{"formula": "ClPrTe", "sg": "#129", "xc": "PET-OMat-S (machine-learned potential)", "average volume per atom [Å³ per atom]": 28}
{"formula": "AgHfPt6", "sg": "#123", "xc": "PBEsol", "average volume per atom [Å³ per atom]": 16}
{"formula": "Al4InN4Sb", "sg": "#82", "xc": "r2SCAN", "average volume per atom [Å³ per atom]": 14}
{"formula": "Ge3N4O3Y2", "sg": "#113", "xc": "PBEsol", "average volume per atom [Å³ per atom]": 13}
{"formula": "AsAu2BaPSr", "sg": "#20", "xc": "PBEsol", "remark": "doubtful: it relaxed to a cell whose proportions differ from the given one's by over 8%", "average volume per atom [Å³ per atom]": 25}
{"formula": "Ag2Ba2Ca3", "sg": "#12", "xc": "rev-vdW-DF2", "remark": "doubtful: it relaxed to a cell whose proportions differ from the given one's by over 8%", "average volume per atom [Å³ per atom]": 38}
{"formula": "Ba2O4PbPd", "sg": "#139", "xc": "WC", "average volume per atom [Å³ per atom]": 17}
{"formula": "Ge3S2Se2Sn", "sg": "#8", "xc": "PBEsol", "average volume per atom [Å³ per atom]": 22}
{"formula": "Al4Cl4S3Se", "sg": "#156", "xc": "HSE06+D3", "average volume per atom [Å³ per atom]": 25}
{"formula": "In2MgRh3", "sg": "#123", "xc": "r2SCAN", "average volume per atom [Å³ per atom]": 16}
{"formula": "AlFe4InTi6", "sg": "#139", "xc": "PBEsol", "average volume per atom [Å³ per atom]": 14}
{"formula": "BiFeSc4", "sg": "#15", "xc": "r2SCAN", "average volume per atom [Å³ per atom]": 23}
{"formula": "Ni3PtCu12", "sg": "Im-3m", "xc": "EAM (force field)", "average volume per atom [Å³ per atom]": 12}
{"formula": "Au3Cu2", "sg": "#69", "xc": "r2SCAN", "average volume per atom [Å³ per atom]": 15}
{"formula": "Ga4Al2AsSb5", "sg": "Cm", "xc": "PBEsol", "average volume per atom [Å³ per atom]": 28}
{"formula": "GeNi6Si3Ti", "sg": "#38", "xc": "HSE06", "average volume per atom [Å³ per atom]": 12}